DFT results

With r²SCAN+rVV10, we obtain for the reaction O-Hf(C5H5)(NMe2)2* + NH3 → O-Hf(C5H5)(NH2)(NMe2)* + HNMe2 (co-reactant's ligand exchange; following O-H* + HfCp(NMe2)3 → O-Hf(C5H5)(NMe2)2* + HNMe2; the grafted Hf is bonded to one O of the surface) on α-cristobalite SiO$_2$(101) with single silanols (one OH per surface Si) at 4.9 per nm² (1.63 nm² slab cell) a transition-state interatomic distance of the H–N bond made in the reaction of 1.29 Å, a transition-state interatomic distance of the Hf–N bond made in the reaction of 2.32 Å, a d(N–H) at the TS (bond cleaved) of 1.29 Å, a d(Hf–N) at the TS (bond cleaved) of 2.22 Å and a lower bound on the size of the imaginary frequency along the reaction coordinate at the TS of 1196 cm^-1. With r²SCAN+rVV10, we obtain for the reaction N-H* + N-Hf(NEtMe)3* → (N)2Hf(NEtMe)2* + HNEtMe (later ligand exchange; following N-H* + Hf(NEtMe)4 → N-Hf(NEtMe)3* + HNEtMe; the grafted Hf is bonded to one NH and one NH2 of the surface) on β-Si$_3$N$_4$(0001) substrate with reactive-site densities of 6.0 NH$_2$/nm² and 6.0 NH/nm² (1.50 nm² slab cell) a transition-state interatomic distance of the H–N bond made in the reaction of 1.34 Å, a d(N–H) at the TS (bond cleaved) of 1.26 Å, a d(Hf–N) at the TS (bond cleaved) of 2.37 Å and a lower bound on the size of the imaginary frequency along the reaction coordinate at the TS of 1161 cm^-1.